monoclinic VAl<sub>3</sub>O<sub>7</sub> in C2, no. 5 was studied in DFT (r2SCAN), where its elastic shear modulus equals 105 GPa and its Young modulus equals 260 GPa.